Calculated properties

## gaseous CoH(iPr-amd), name: (N,N'-diisopropylacetamidinato)hydridocobalt
ωB97X-D3(BJ) results
Hirshfeld charge of the cobalt atom: 0.33 e
Hirshfeld partial charge on the terminal hydrogen bound to the central cobalt: -0.20 e
Hirshfeld charge on the N,N'-diisopropylacetamidinato ligand: -0.12 e
spin population (Hirshfeld) of the cobalt atom: 2.79
Hirshfeld N_α − N_β for the terminal H on the central Co: 0.02
Hirshfeld spin population on the N,N'-diisopropylacetamidinato ligand: 0.18